Calculated properties

trigonal Sn₃Se₄Te₂ [#156], at 3 GPa | r2SCAN+D3(BJ) | volume: 26.1 Å³ per atom
monoclinic Cs₂AcLaSeS₃ [#6] | PBEsol0 | computed smallest direct gap: 3.921 eV
cubic TiRhBi [#216] | LDA | formation energy: -0.55 eV per atom
trigonal Pt₃Au₂Cu [#164] | PBEsol | elastic constant C33: 304.6 GPa | elastic constant C44: 33.43 GPa | Poisson's ratio (Hill average): 0.383 | longitudinal speed of sound in a polycrystal: 4.004 km/s | transverse speed of sound in a polycrystal: 1.744 km/s | elastic Debye temperature: 237.2 K
hexagonal Zr₄SnC₂As [#187] | HSE06 | formation energy: -1.05 eV per atom
tetragonal ordered K₀.₂₅Rb₀.₇₅AgSe [#107], sheared by +3.6% between the [001] and [110] axes | PBEsol | energy relative to the unstrained cell: 1.138 meV/atom | shear stress: 0.380 GPa
monoclinic ordered AgAlS₀.₅Se₁.₅ [#5] | MACE-MPA-0 (machine-learned potential) (remark: without LO-TO splitting) | highest zone-center phonon: 386 cm⁻¹
rhombohedral BaRhCu₂ [#166] | PBEsol | resistivity times mean free path, ρλ (mean over directions): 15.72 10⁻¹⁶ Ω m² | resistivity times mean free path, ρλ (in the basal plane): 11.79 10⁻¹⁶ Ω m² | resistivity times mean free path, ρλ (along c): 46.97 10⁻¹⁶ Ω m² | Poisson's ratio (Hill average): 0.343